Task: estimate the PBEsol+U result for Ba2HfOS3 in Immm, no. 71.
Answer: mean atomic volume 23 A^3/atom

Q: What does DFT-LDA give for 2H-WS2 in P63/mmc, no. 194 (+1.5% uniaxial strain along [11-20])?
A: The theoretical minimum direct band gap is 1.798 eV.
In the lab, unstrained WS2 (P63/mmc) shows a smallest direct gap of 1.98 eV (300 K, A exciton transition energy, exciton binding not added).

Task: estimate the DFT (PBEsol) result for Al2B5N6P in R3m (+3% biaxial strain in the (0001) plane).
Answer: mean atomic volume 8 A^3/atom

Q: What does r2SCAN+rVV10 give for ScHfRu2 in Immm, no. 71?
A: The mean atomic volume is 16 A^3/atom.